{"compound": "Y4Sb2S3", "space_group": "P-6m2", "system": "Ge_Sb (site 1 of 2), with 16.7% germanium", "method": "DFT-r2SCAN", "cell length a [Å]": 8.466, "c-axis lattice parameter [Å]": 3.978, "mean dopant–neighbour distance over the 6 closest atoms [Å]": 2.988, "ΔV_atom/V_atom [%]": -0.700}
{"compound": "NbSiC2", "space_group": "R3m", "system": "P_C (next to 3 Nb and 1 Si), sublattice concentration 1/14", "method": "DFT-PBE", "cell length a [Å]": 3.211, "c-axis lattice parameter [Å]": 17.09, "mean dopant–neighbour distance over the 4 closest atoms [Å]": 2.376, "ΔV_atom/V_atom [%]": 2.632}
{"compound": "Sn3STe2", "space_group": "P-3m1", "system": "Na_Sn (next to 6 Te), sublattice concentration 1/12", "method": "DFT-PBE", "cell length a [Å]": 4.363, "c-axis lattice parameter [Å]": 10.79, "mean dopant–neighbour distance over the 6 closest atoms [Å]": 3.176, "ΔV_atom/V_atom [%]": -0.999}
{"compound": "CuCo", "space_group": "P-6m2", "method": "DFT-PBEsol", "cell length a [Å]": 2.456, "c-axis lattice parameter [Å]": 4.172, "density ρ [g/cm^3]": 9.332, "average distance from each atom to its closest neighbor [Å]": 2.456, "closest atom–atom distance [Å]": 2.456}
{"compound": "TaSiC2", "space_group": "P3m1", "system": "Ga_Si (site 3 of 3), sublattice concentration 1/9", "method": "DFT (LDA)", "cell length a [Å]": 3.203, "c-axis lattice parameter [Å]": 16.34, "mean dopant–neighbour distance over the 4 closest atoms [Å]": 2.045, "ΔV_atom/V_atom [%]": 0.986}
{"compound": "H4PF", "space_group": "P6_3mc", "method": "DFT-PBEsol", "cell length a [Å]": 5.745, "c-axis lattice parameter [Å]": 9.281}
{"compound": "Ti3Hf2C2N3", "space_group": "R3m", "method": "DFT-PBEsol", "cell length a [Å]": 3.100, "c-axis lattice parameter [Å]": 37.71}
{"compound": "SnHfS2Se2", "system": "2D sheet", "method": "DFT-r2SCAN", "cell length a [Å]": 3.713, "b [Å]": 6.556, "z_max − z_min of the atomic positions [Å]": 3.191}